{"formula": "K2HgGeTe4", "sg": "I-42m", "xc": "r2SCAN+rVV10", "net magnetization [Bohr magnetons per atom]": 0.00}
{"formula": "Al2SiSe", "sg": "I-42d", "xc": "r2SCAN+rVV10", "D_calc [g/cc]": 2.87, "energy above the convex hull of competing phases [meV/atom]": 74, "cohesive energy per atom [eV per atom]": 4.11}
{"formula": "AgIn3As2S2", "sg": "P-4m2", "xc": "r2SCAN+rVV10", "net magnetization [Bohr magnetons per atom]": 0.00}
{"formula": "Mn5Co3", "sg": "P4/mmm", "xc": "r²SCAN", "energy release (−ΔE) on reactive uptake of N2 [eV per molecule]": 2.01, "first-step gravimetric N2 capacity [%]": 7.2}
{"formula": "SiAsSe3(0001) surface", "sg": "R-3", "xc": "r2SCAN+rVV10", "surface energy per unit area [J m⁻²]": 0.12}
{"formula": "BaSi6ON8", "sg": "Imm2", "xc": "r²SCAN", "D_calc [g/cc]": 3.77, "energy above the convex hull of competing phases [meV/atom]": -9, "cohesive energy per atom [eV per atom]": 5.99}
{"formula": "SrScGe", "sg": "I4/mmm", "case": "no spin", "xc": "r²SCAN", "volume per atom [Å³/atom]": 27.4}
{"formula": "LaAgO2(01-12) surface", "sg": "R-3m", "xc": "r²SCAN", "IP [eV]": 4.80}
{"formula": "FeB-type LaCu(1 0 2) surface", "xc": "r²SCAN", "remark": "perhaps lowered by a distortion", "surface energy per unit area [J m⁻²]": 0.95}
{"formula": "rocksalt barium oxide(1 0 0) surface", "xc": "r²SCAN", "surface energy per unit area [J m⁻²]": 0.39}
{"formula": "Rb2PtTe2", "sg": "Immm", "case": "species: O2, start: crystal", "xc": "r2SCANh", "energy release (−ΔE) on reactive uptake of O2 [eV per molecule]": 3.66, "first-step gravimetric O2 capacity [%]": 6.2}
{"formula": "CaNiC2", "sg": "Amm2", "xc": "r²SCAN", "net magnetization [Bohr magnetons per atom]": 0.00}
{"formula": "monoclinic potassium hexabromotellurate", "sg": "P21/c", "xc": "r2SCAN+rVV10", "bulk elastic modulus [GPa]": 15}
{"formula": "KSbS2(0 0 1) surface", "sg": "C2/c", "xc": "r2SCAN+rVV10", "surface energy per unit area [J m⁻²]": 0.26}
{"formula": "Ca4PI5", "sg": "C2/m", "xc": "r²SCAN", "D_calc [g/cc]": 3.79, "energy above the convex hull of competing phases [meV/atom]": 10, "cohesive energy per atom [eV per atom]": 3.58}
{"formula": "Dy2FeSi2", "sg": "C2/m", "xc": "r²SCAN", "remark": "4f moments left out", "largest atomic magnetic moment [μB]": 2.38, "Js [T]": 0.00, "magnitude of the spin polarization at the Fermi level [%]": 0.00, "FM stabilisation energy against the most favourable competing order [meV per magnetic atom]": -77}